First-principles data

(100) cleavage with Sb replacing Cu atoms at the fracture plane in cubic Cu (copper) [No. 225] (Γ_Sb = 3.92 nm⁻² (1 per 4 primitive 2D cells), cell charge q = 0, cleaved between atomic planes spaced by 1.79 Å) was studied in RPBE on rescaled r2SCAN geometries (remark: not checked against measurements), where its change in the rigid work of separation per Sb atom (from the pure crystal's) equals -1.13 eV, its peak traction (in rigid separation, estimated at r2SCAN's peak opening) equals 14.1 GPa and its relative change in the peak traction (from the pure crystal's, estimated at r2SCAN's peak opening) equals -22.6 %. (111) cleavage with Sb replacing Al atoms at the fracture plane in cubic Al (aluminum) [No. 225] (Γ_Sb = 3.63 nm⁻² (1 per 4 primitive 2D cells), cell charge q = 0, cleaved between atomic planes spaced by 2.30 Å) was studied in r2SCAN+rVV10 on r2SCAN geometries (remark: not checked against measurements), where its change in the rigid work of separation per Sb atom (from the pure crystal's) equals -0.86 eV, its peak traction (in rigid separation, estimated at r2SCAN's peak opening) equals 9.79 GPa and its relative change in the peak traction (from the pure crystal's, estimated at r2SCAN's peak opening) equals -30.1 %.